compound; symmetry; system; method; remark; result
Zn3HgW2O8; P1, no. 1; uniaxial strain ε = +2.4% along [001]; PET-MAD-S 1.6 (machine-learned potential); -; "energy difference ΔE with respect to the unstrained lattice 1.142 meV per atom; longitudinal stress in uniaxial tension (+) or compression (−) 1.056 GPa"
body-centered cubic tungsten; -; uniaxial strain ε = +2.25% along [110]; PBEsol; doubtful; energy difference ΔE with respect to the unstrained lattice 8.951 meV per atom
2H β-CuCNS; -; -1% isotropic strain within the (10-10) plane; PBEsol; -; "energy difference ΔE with respect to the unstrained lattice 1.492 meV per atom; average in-plane stress (tensile positive) -1.439 GPa"
Cu2ZnSnS4 (CZTS); I-4, no. 82; +1.2% isotropic strain within the (001) plane; PBEsol; -; "energy difference ΔE with respect to the unstrained lattice 1.473 meV per atom; average in-plane stress (tensile positive) 1.005 GPa"
ordered In0.75Ga0.25Se; R3m, no. 160; uniaxial strain ε = -0.8% along [11-20]; r2SCAN+D3(BJ); -; "energy difference ΔE with respect to the unstrained lattice 0.377 meV per atom; longitudinal stress in uniaxial tension (+) or compression (−) -0.537 GPa"
Zn3S2Se; P3m1, no. 156; (0001)-plane biaxial strain: +3%, cell clamped out of plane; PET-OMAD-S+D3(BJ) (machine-learned potential); -; "energy difference ΔE with respect to the unstrained lattice 18.85 meV per atom; average in-plane stress (tensile positive) 4.807 GPa"
RbAu3Si; R3m; +1% biaxial strain in the (11-20) plane; PBEsol; -; "energy difference ΔE with respect to the unstrained lattice 1.266 meV per atom; average in-plane stress (tensile positive) 0.804 GPa"
ordered Mg0.8Zn0.2O; I4/mmm, no. 139; +1.2% isotropic strain within the (001) plane; r2SCAN; -; "energy difference ΔE with respect to the unstrained lattice 2.514 meV per atom; average in-plane stress (tensile positive) 3.709 GPa"
B3As2Sb; Imm2, no. 44; uniaxial strain ε = -1.5% along [010]; PBEsol; -; "energy difference ΔE with respect to the unstrained lattice 2.972 meV per atom; longitudinal stress in uniaxial tension (+) or compression (−) -4.234 GPa"
AlBAs2; P-4m2, no. 115; +1% isotropic strain within the (001) plane; PET-OMAD-S+D3(BJ) (machine-learned potential); -; "energy difference ΔE with respect to the unstrained lattice 1.665 meV per atom; average in-plane stress (tensile positive) 1.512 GPa"
Cd5SSeTe3; R3m; -0.8% uniaxial strain along [0001]; LDA; -; "energy difference ΔE with respect to the unstrained lattice 0.339 meV per atom; longitudinal stress in uniaxial tension (+) or compression (−) -0.460 GPa"
Sc2SiGeO7; Cm, no. 8; -1.5% isotropic strain within the (001) plane; PET-OMat-S (machine-learned potential); -; "energy difference ΔE with respect to the unstrained lattice 3.176 meV per atom; average in-plane stress (tensile positive) -2.742 GPa"
CdZn5S4Se2; P3m1; +2.25% shear strain between [11-20] and [1-100]; r2SCAN; -; "energy difference ΔE with respect to the unstrained lattice 0.974 meV per atom; shearing stress 0.646 GPa"
ordered CaS0.5Se0.5; R-3m, no. 166; uniaxial strain ε = +0.75% along [0001]; MS-PBEl; -; "energy difference ΔE with respect to the unstrained lattice 0.367 meV per atom; longitudinal stress in uniaxial tension (+) or compression (−) 0.594 GPa"
MgPbSn4Se6; P2/m, no. 10; shear strain of +3.6% between the [001] and [010] directions; HISS; -; "energy difference ΔE with respect to the unstrained lattice 4.722 meV per atom; shearing stress 1.537 GPa"
Al2O3; R3m; +1.5% biaxial strain in the (0001) plane; PBEsol; -; "energy difference ΔE with respect to the unstrained lattice 6.614 meV per atom; average in-plane stress (tensile positive) 7.688 GPa"
Ba2CaWO6; C2/m; +2% uniaxial strain along [001]; rev-vdW-DF2; -; "energy difference ΔE with respect to the unstrained lattice 3.158 meV per atom; longitudinal stress in uniaxial tension (+) or compression (−) 3.043 GPa"
ordered Mg0.5Hg0.5Se; I-42d, no. 122; uniaxial strain ε = +1% along [001]; r2SCAN; -; "energy difference ΔE with respect to the unstrained lattice 0.232 meV per atom; longitudinal stress in uniaxial tension (+) or compression (−) 0.269 GPa"
PtN2; Pa-3; -1.5% uniaxial strain along [001]; MACE-MPA-0 (machine-learned potential); -; "energy difference ΔE with respect to the unstrained lattice 3.100 meV per atom; longitudinal stress in uniaxial tension (+) or compression (−) -6.905 GPa"
LiSr2AgO4; P4/mmm, no. 123; uniaxial strain ε = +1.5% along [001]; rVV10; -; "energy difference ΔE with respect to the unstrained lattice 1.490 meV per atom; longitudinal stress in uniaxial tension (+) or compression (−) 2.223 GPa"
CaMn2As2; P-3m1, no. 164; +3% isotropic strain within the (0001) plane; SevenNet-l3i5 (machine-learned potential); not the ground state; "energy difference ΔE with respect to the unstrained lattice 10.03 meV per atom; average in-plane stress (tensile positive) 2.482 GPa"
cubic hafnium(IV) nitride; -; uniaxial strain ε = +3% along [110]; PET-MAD-S 1.6 (machine-learned potential); -; "energy difference ΔE with respect to the unstrained lattice 4.802 meV per atom; longitudinal stress in uniaxial tension (+) or compression (−) 4.059 GPa"
GaAl2PAs2; P3m1, no. 156; -1.2% isotropic strain within the (0001) plane; PBEsol+D3; -; "energy difference ΔE with respect to the unstrained lattice 3.494 meV per atom; average in-plane stress (tensile positive) -2.154 GPa"
ZnTiO3 (zinc metatitanate); P-1, no. 2; +1% isotropic strain within the (001) plane; r2SCAN; -; "energy difference ΔE with respect to the unstrained lattice 1.122 meV per atom; average in-plane stress (tensile positive) 1.264 GPa"
ZrRu2Si; Fm-3m, no. 225; uniaxial strain ε = -1% along [001]; PET-MAD-S 1.6 (machine-learned potential); -; "energy difference ΔE with respect to the unstrained lattice 2.050 meV per atom; longitudinal stress in uniaxial tension (+) or compression (−) -4.367 GPa"
GeSb2Se2Te2; R-3m, no. 166; -1% isotropic strain within the (10-10) plane; HSE06; -; "energy difference ΔE with respect to the unstrained lattice 2.131 meV per atom; average in-plane stress (tensile positive) -1.088 GPa"
ordered RbCl0.25Br0.75; Pm-3m, no. 221; uniaxial strain ε = +2.4% along [110]; r2SCAN; -; "energy difference ΔE with respect to the unstrained lattice 0.986 meV per atom; longitudinal stress in uniaxial tension (+) or compression (−) 0.330 GPa"
SnC (tin carbide); P42/mnm, no. 136; uniaxial strain ε = -0.5% along [001]; rev-vdW-DF2; -; "energy difference ΔE with respect to the unstrained lattice 0.335 meV per atom; longitudinal stress in uniaxial tension (+) or compression (−) -1.178 GPa"
InGaNAs; R3m; -2% biaxial strain in the (0001) plane; MACE-MPA-0 (machine-learned potential); -; "energy difference ΔE with respect to the unstrained lattice 5.529 meV per atom; average in-plane stress (tensile positive) -2.240 GPa"
HfZrSi2O8; I-4, no. 82; -1.2% isotropic strain within the (001) plane; PET-OMat-S (machine-learned potential); -; "energy difference ΔE with respect to the unstrained lattice 4.420 meV per atom; average in-plane stress (tensile positive) -6.016 GPa"
LiZnP; F-43m; -2% biaxial strain in the (111) plane; PBEsol; -; "energy difference ΔE with respect to the unstrained lattice 7.662 meV per atom; average in-plane stress (tensile positive) -3.746 GPa"
chalcopyrite zinc tin arsenide; -; -1% isotropic strain within the (001) plane; r2SCAN; -; "energy difference ΔE with respect to the unstrained lattice 1.566 meV per atom; average in-plane stress (tensile positive) -0.996 GPa"